{"compound": "zinc oxide (ZnO)", "system": "Ag incorporated on the Zn sublattice", "method": "DD-RSH-CAM", "remark": "this method missed its lab check", "most positive stable charge state [e]": 1, "lowest value of q among the stable charge states [e]": -1}
{"compound": "rhombohedral antimony telluride", "space_group": "R-3m", "system": "W interstitial defect", "method": "r2SCAN+rVV10 with HSE06 band edges", "remark": "a lower state may be missing; a further charge may be stable; this method missed its lab check", "most positive stable charge state [e]": 2, "lowest value of q among the stable charge states [e]": 1}
{"compound": "Al7ScN8", "space_group": "Cm", "system": "Ru incorporated on the Al sublattice, chemically ordered alloy, 2a site, 4 N neighbors, mean bond length 1.91 Å", "method": "r2SCAN with HSE06 band edges", "remark": "the carriers may be the host's own; a charge may not be stable", "most positive stable charge state [e]": 3}
{"compound": "anatase (titanium dioxide)", "system": "F interstitial defect", "method": "DD-RSH-CAM", "remark": "a lower state may be missing; the carriers may be the host's own; a charge may not be stable; the guest may have taken a host atom's site; this method missed its lab check", "most positive stable charge state [e]": 3}
{"compound": "indium gallium zinc oxide (ZnInGaO4)", "space_group": "R3m", "system": "Cd incorporated on the Ga sublattice", "method": "r2SCAN with HSE06 band edges", "remark": "a further charge may be stable; this method missed its lab check", "most positive stable charge state [e]": 0.00, "lowest value of q among the stable charge states [e]": -1}
{"compound": "aluminum arsenide (AlAs)", "system": "Mo interstitial defect", "method": "r2SCAN with HSE06 band edges", "remark": "a lower state may be missing", "most positive stable charge state [e]": 2, "lowest value of q among the stable charge states [e]": 0.00}
{"compound": "c-boron arsenide", "system": "Sb incorporated on the B sublattice", "method": "r2SCAN with HSE06 band edges", "remark": "a further charge may be stable", "most positive stable charge state [e]": 2, "lowest value of q among the stable charge states [e]": 0.00}
{"compound": "gallium phosphide (GaP)", "system": "H interstitial defect", "method": "DD-RSH-CAM", "remark": "this method missed its lab check", "most positive stable charge state [e]": 1, "lowest value of q among the stable charge states [e]": -1}
{"compound": "2H-tungsten diselenide", "space_group": "P6_3/mmc", "system": "Na incorporated on the W sublattice", "method": "HSE06", "most positive stable charge state [e]": 0.00, "lowest value of q among the stable charge states [e]": -2}
{"compound": "magnesium oxide (MgO)", "system": "Co interstitial defect", "method": "DD-RSH-CAM", "remark": "a lower state may be missing; a further charge may be stable; this method missed its lab check", "most positive stable charge state [e]": 3}
{"compound": "Al7GaN8", "space_group": "Cm", "system": "H incorporated on the N sublattice, ordered alloy, 4b site with 3 Al and 1 Ga nearest neighbors at an average distance of 1.90 Å", "method": "HSE06", "most positive stable charge state [e]": 2}
{"compound": "cubic cadmium sulfide", "space_group": "F-43m", "system": "Fe incorporated on the Cd sublattice", "method": "DD-RSH-CAM", "remark": "this method missed its lab check", "most positive stable charge state [e]": 1, "lowest value of q among the stable charge states [e]": 0.00}
{"compound": "HZO (HfZrO4)", "space_group": "P2_1", "system": "La incorporated on the Zr sublattice, atomically ordered alloy", "method": "DD-RSH-CAM", "remark": "the carriers may be the host's own; a charge may not be stable; this method missed its lab check", "most positive stable charge state [e]": 1}
{"compound": "P_S–V_S complex with the vacancy across the layer in free-standing monolayer 2H-MoS2", "method": "HSE06", "maximum stable charge state [e]": 1, "smallest stable q (signed) [e]": -1}
{"compound": "PZT 50/50 (Pb2ZrTiO6)", "space_group": "R3m", "system": "As incorporated on the O sublattice, Wyckoff 9b, neighbors Zr ×1, Ti ×1, Pb ×1, avg. distance 2.19 Å", "method": "HSE06", "remark": "a further charge may be stable; not checked against measurements", "most positive stable charge state [e]": 5, "lowest value of q among the stable charge states [e]": -1}
{"compound": "1T-HfS2", "space_group": "P-3m1", "system": "interstitial Cu", "method": "HSE06", "remark": "a lower state may be missing; this method missed its lab check", "most positive stable charge state [e]": 1, "lowest value of q among the stable charge states [e]": 0.00}